First-principles data

Formula	Space group	Case	Method	Calculated maximum gap around the Fermi energy [eV]	Calculated ε(lowest unoccupied) − ε(highest occupied) [eV]
CuBC4N4	P-43m	As substituting for N, 1 in 16	HSE06	4.020	4.020